Simulation summary

Task: estimate the PBEsol ΔSCF on r²SCAN+rVV10 geometries result for a surface Ga atom (bonded to 3 O, and to N of the adsorbate; 1.9 Å below the adsorbate-free surface's top heavy atom) beside intact adsorbed Ta(NMe2)5 on bare, unpassivated amorphous InGaZnO4 (at a coverage of 0.86/nm²) (remark: its lab check passed, but had no case like this; one small patch, and a learned potential made the glass; partly dissociated, with a bond stretched by over 18%; its calibration, in a metal, may not carry over; at best metastable, as a reacted form is lower; a bond of the surface opens).
Answer: core-level Ga 2p3/2 binding energy (from the vacuum level of the adsorbate-free surface, calibrated to one measured line) 1122.58 eV